TlZr3N (Cmcm) by r²SCAN => E_form -0.97 eV per atom
Ga6La2Sr (0001) surface (P6/mmm) by r²SCAN => workfunction 2.01 eV